optB88-vdW//rev-vdW-DF2 gives the reaction Ru(EtCp)(dmpd)* → Ru(dmpd)* + (EtCp)* on Ru(0001) precovered with 7.5 O per nm² (1.59 nm² cell, dmpd: 2,4-dimethylpentadienyl) (remark: the same calculation in rev-vdW-DF2 missed its lab check on clean surfaces' barriers; DFT didn't follow the whole path; the clean surface's value is doubtful; it binds differently on the clean surface) a ΔE_a,app (covered − clean), with gas-phase reference states of 0.26 eV.

RPBE//rev-vdW-DF2 gives the dissociation of adsorbed MoO2Br2 into adsorbed MoO2Br and Br on Zn-precovered Mo(110) (14.3 Zn atoms per nm²) (A = 1.12 nm²) (remark: the barrier may be far too high, as the path may not begin at the reactant's lowest pose; DFT didn't follow the whole path; it binds differently on the clean surface) a ΔE_a,app (covered − clean), with gas-phase reference states of 3.40 eV.